* CoRu3Ni4 [P4/mmm]: DFT-PBEsol transverse elastic wave velocity in the polycrystal 3.411 km/s, θD from the mean sound velocity 501.3 K
* triclinic CuSeO3 [P-1, #2], under an applied pressure of 4 GPa: CHGNet 0.3.0+D3(BJ) (machine-learned potential) (remark: not the ground state; without LO-TO splitting) highest-frequency Γ mode without LO–TO splitting 798 cm-1